At the transition-state theory on rev-vdW-DF2//r2SCAN+rVV10 level, the reaction MoO2Cl2 → MoO2Cl* + Cl* at a full inhibitor layer of CF3COOH (bound by CF3COOH → C2OF3* + O* + ½ H2; 3.9 per nm²) on clean (110) facet of Mo (10 Pa gas pressure, 1.54 nm² cell) (remark: not checked against measurements; the product can fall back, so it assumes a further step that takes 1 s; with estimated vibrations) shows a log10(r_net / s⁻¹) per site at 250 °C, competing reactions neglected of -11.1, a log10(r_net / s⁻¹) per site at 400 °C, competing reactions neglected of -11.8 and a log10(r_net / s⁻¹) per site at 550 °C, competing reactions neglected of -12.2. At the transition-state theory on rev-vdW-DF2//r2SCAN+rVV10 level, the reaction [C2F3O2]* + Hf(NMe2)4 → NMe2* + [C2F3O2]Hf(NMe2)3* (Hf(NMe2)4 = tetrakis(dimethylamido)hafnium) at a full inhibitor layer of CF3COOH (bound by CF3COOH → C2O2F3* + ½ H2; 6.3 per nm²) on clean (0001) facet of Ru (10 Pa gas pressure, 1.57 nm² cell) (remark: not checked against measurements; from a constrained structure, not a true saddle; its electronic state is in doubt; the adsorbed precursor is ionized, so this holds only at about one per cell; the final products' energy is unknown; with estimated vibrations) shows a log10(r_net / s⁻¹) per site at 150 °C, competing reactions neglected of -74.4, a log10(r_net / s⁻¹) per site at 250 °C, competing reactions neglected of -61.5 and a log10(r_net / s⁻¹) per site at 350 °C, competing reactions neglected of -52.7. According to transition-state theory on optB88-vdW//r2SCAN+rVV10, the reaction [C5H7O2]* + Ru(tmm)(CO)3 → [C5H7O2]Ru(tmm)(CO)2* + CO (Ru(tmm)(CO)3 = tricarbonyl(trimethylenemethane)ruthenium) at a full inhibitor layer of acetylacetone (enol) (bound by Hacac → C5H7O2* + ½ H2; 3.4 per nm²), less one molecule per cell, on bare TiN(100) (1.78 nm² cell, gas at 10 Pa) (remark: not checked against measurements; a structure isn't fully relaxed; from a constrained structure, not a true saddle; its electronic state is in doubt; the final products' energy is unknown; with estimated vibrations) has a log10(r_net / s⁻¹) per site at 150 °C, competing reactions neglected of -24.8, a log10(r_net / s⁻¹) per site at 250 °C, competing reactions neglected of -20.6 and a log10(r_net / s⁻¹) per site at 350 °C, competing reactions neglected of -17.7. At the transition-state theory on optB88-vdW//r2SCAN+rVV10 level, the reaction SiMe3(NMe2) → SiC5H15N(H)* (in which the surface's O-H bond parts, with what it took from the surface in brackets; SiMe3(NMe2) = (dimethylamino)trimethylsilane) on amorphous TiO2 with 4.1 OH per nm² (1.46 nm² cell, gas at 10 Pa) (remark: r2SCAN+rVV10 missed its lab check on sticking probabilities; no saddle was found; one patch of a glass that a learned potential made; the product can fall back, so it assumes a further step that takes 1 s) shows a log10(r_net / s⁻¹) per site at 150 °C, competing reactions neglected of 4.2, a log10(r_net / s⁻¹) per site at 250 °C, competing reactions neglected of 1.1, a log10(r_net / s⁻¹) per site at 350 °C, competing reactions neglected of -1.5 and a log10(r_net / s⁻¹) per site at 450 °C, competing reactions neglected of -3.3. According to transition-state theory on optB88-vdW//r2SCAN+rVV10, the reaction [C5H7O2]* + Mo(MeCp)(CO)2(NO) → [C5H7O2]Mo(MeCp)(CO)(NO)* + CO (Mo(MeCp)(CO)2(NO) = dicarbonyl(methylcyclopentadienyl)(nitrosyl)molybdenum) at a full inhibitor layer of acetylacetone (enol) (bound by Hacac + NH2* → C5H7O2* + NH3; 3.4 per nm²) on amorphous Si3N4 with 4.3 NH2 and 4.3 NH per nm² (1.16 nm² cell, gas at 10 Pa) (remark: not checked against measurements; from a constrained structure, not a true saddle; its edge-sharing tetrahedra may be unusually reactive; one patch of a glass that a learned potential made; the slab has a lower form; with estimated vibrations) has a log10(r_net / s⁻¹) per site at 150 °C, competing reactions neglected of -12.0, a log10(r_net / s⁻¹) per site at 250 °C, competing reactions neglected of -10.0 and a log10(r_net / s⁻¹) per site at 350 °C, competing reactions neglected of -8.7. At the transition-state theory on rev-vdW-DF2//r2SCAN+rVV10 level, the reaction Hf(NEtMe)4 → Hf(NEtMe)3* + NEtMe* (Hf(NEtMe)4 = tetrakis(ethylmethylamido)hafnium) at a full inhibitor layer of ethanol (bound by EtOH → C2H5O* + ½ H2; 6.7 per nm²) on clean (110) facet of W (10 Pa gas pressure, 1.48 nm² cell) (remark: not checked against measurements; from a constrained structure, not a true saddle; the final products' energy is unknown; the inhibitors move aside, over an unknown barrier; with estimated vibrations) shows a log10(r_net / s⁻¹) per site at 150 °C, competing reactions neglected of -69.1, a log10(r_net / s⁻¹) per site at 250 °C, competing reactions neglected of -57.3 and a log10(r_net / s⁻¹) per site at 350 °C, competing reactions neglected of -49.2. At the transition-state theory on r2SCAN+rVV10 level, the reaction Hf(NMe2)4 → Hf(NMe2)3* + NMe2* (Hf(NMe2)4 = tetrakis(dimethylamido)hafnium) at a full inhibitor layer of pyridine (bound by pyridine → C5H4N* + H*; 3.8 per nm²) on pristine C54-TiSi2(001) (10 Pa gas pressure, 1.57 nm² cell) (remark: not checked against measurements; an unconfirmed saddle; the inhibitors move aside, over an unknown barrier; the product can fall back, so it assumes a further step that takes 1 s; the slab has a lower form; with estimated vibrations) shows a log10(r_net / s⁻¹) per site at 150 °C, competing reactions neglected of -31.7, a log10(r_net / s⁻¹) per site at 250 °C, competing reactions neglected of -27.9 and a log10(r_net / s⁻¹) per site at 350 °C, competing reactions neglected of -26.4. According to transition-state theory on r2SCAN+rVV10, the reaction [C6H13S]* + HfCl4 → Cl* + [C6H13S]HfCl3 at a full inhibitor layer of hexanethiol (bound by HexSH + OH* → C6H13S* + H2O; 4.2 per nm²) on amorphous HfO2 with 6.7 OH per nm² (1.19 nm² cell, gas at 10 Pa) (remark: not checked against measurements; from a constrained structure, not a true saddle; in the adsorbed product the ligand only bridges to the surface; one patch of a glass that a learned potential made; other bonds change too; the separated products may be too high; the top may be a constrained point on the way into the layer; with estimated vibrations) has a log10(r_net / s⁻¹) per site at 150 °C, competing reactions neglected of -4.3, a log10(r_net / s⁻¹) per site at 250 °C, competing reactions neglected of -3.7 and a log10(r_net / s⁻¹) per site at 350 °C, competing reactions neglected of -3.3. At the transition-state theory on ωB97M-V//r2SCAN+rVV10 level, the reaction C5H7O2* + H* → Hacac at a full inhibitor layer of acetylacetone (enol) (bound by Hacac + OH* → C5H7O2* + H2O; 3.6 per nm²) on amorphous Al2O3 with 7.2 OH per nm² (1.11 nm² cell) (remark: r2SCAN+rVV10 missed its lab check on layers' densities and losses; one patch of a glass that a learned potential made; the loss may only thin the layer; the slab has a lower form) shows a log10(r_net / s⁻¹) per site at 150 °C, competing reactions neglected of 0.4, a log10(r_net / s⁻¹) per site at 250 °C, competing reactions neglected of 2.9, a log10(r_net / s⁻¹) per site at 350 °C, competing reactions neglected of 4.5 and a log10(r_net / s⁻¹) per site at 450 °C, competing reactions neglected of 5.8. According to transition-state theory on ωB97M-V//r2SCAN+rVV10, the reaction [CO2]H* + RuO4 → [CO2]ORuO2(OH)* at a full inhibitor layer of HCOOH (bound by HCOOH + OH* → CHO2* + H2O; 1.4 per nm²), less one molecule per cell, on SiOCH model surface of methylated a-SiO2 (2.8 Si-CH3/nm², 1.4 OH/nm²) (10 Pa gas pressure, 1.45 nm² cell) (remark: not checked against measurements; one patch of a glass that a learned potential made; the slab may have a lower form; with estimated vibrations) has a log10(r_net / s⁻¹) per site at 150 °C, competing reactions neglected of -6.7, a log10(r_net / s⁻¹) per site at 250 °C, competing reactions neglected of -5.3 and a log10(r_net / s⁻¹) per site at 350 °C, competing reactions neglected of -4.3. According to transition-state theory on r2SCAN+rVV10, the reaction Ru(EtCp)2 → C14H17Ru* + H* (by C-H scission; Ru(EtCp)2 = bis(ethylcyclopentadienyl)ruthenium) at a full inhibitor layer of 1,3-dimethylimidazol-2-ylidene (bound by IMe → C5H7N2* + ½ H2; 3.4 per nm²), less one molecule per cell, on clean (111) facet of Cu (10 Pa gas pressure, 1.48 nm² cell) (remark: not checked against measurements; an unconfirmed saddle; assumes that the H is carried off; with estimated vibrations) has a log10(r_net / s⁻¹) per site at 150 °C, competing reactions neglected of -8.6, a log10(r_net / s⁻¹) per site at 250 °C, competing reactions neglected of -7.1 and a log10(r_net / s⁻¹) per site at 350 °C, competing reactions neglected of -6.0. According to transition-state theory on optB88-vdW//r2SCAN+rVV10, the reaction BuSH → SBu* + H* (by S-H scission; BuSH = butanethiol) on a-WO3 with 4.1 OH/nm² (W native oxide model) (10 Pa gas pressure, 1.46 nm² cell) (remark: r2SCAN+rVV10 missed its lab check on sticking probabilities; one patch of a glass that a learned potential made; the product can fall back, so it assumes a further step that takes 1 s; with estimated vibrations) has a log10(r_net / s⁻¹) per site at 150 °C, competing reactions neglected of -8.6, a log10(r_net / s⁻¹) per site at 250 °C, competing reactions neglected of -9.5, a log10(r_net / s⁻¹) per site at 350 °C, competing reactions neglected of -10.1 and a log10(r_net / s⁻¹) per site at 450 °C, competing reactions neglected of -10.5. At the transition-state theory on r2SCAN+rVV10 level, the reaction Ru(tmm)(CO)3 → Ru(tmm)(CO)2* + CO (Ru(tmm)(CO)3 = tricarbonyl(trimethylenemethane)ruthenium) at a full inhibitor layer of acetic acid (bound by AcOH + OH* → C2H3O2* + H2O; 3.8 per nm²) on disordered RuO2 layer on Ru(0001), with 3.8 OH per nm² (a model of ruthenium's native oxide) (1.57 nm² cell, gas at 10 Pa) (remark: not checked against measurements; from a constrained structure, not a true saddle; one patch of a glass that a learned potential made; the true top may be higher; with estimated vibrations) shows a log10(r_net / s⁻¹) per site at 150 °C, competing reactions neglected of -10.2, a log10(r_net / s⁻¹) per site at 250 °C, competing reactions neglected of -8.5 and a log10(r_net / s⁻¹) per site at 350 °C, competing reactions neglected of -7.3.